- silicon (Si), Al-Al pair (Al_Si–Al_Si), charge -1, spin 1/2, about D3d symmetry, nucleus: Si with 4 Si at 2.35 to 2.36 Å, 3.74 Å from the atom with the most spin, mean of 6 alike: r2SCAN on HSE06 geometries (remark: the isotropic part lacks core polarization) isotropic hyperfine interaction with the ²⁹Si nucleus -19.0 MHz, A_dip(²⁹Si) (A∥ = A_iso + 2A_dip) -3.59 MHz
- zircon-type hafnium silicate, Si vacancy (V_Si), charge -2, spin 1, about C2 symmetry, nucleus: Si with 4 O at 1.62 to 1.63 Å, 3.73 Å from the atom with the most spin, mean of 2 alike: PBEsol on HSE06 geometries (remark: this charge is never the stable one; the isotropic part lacks core polarization) isotropic hyperfine interaction with the ²⁹Si nucleus -13.9 MHz, A_dip(²⁹Si) (A∥ = A_iso + 2A_dip) -1.58 MHz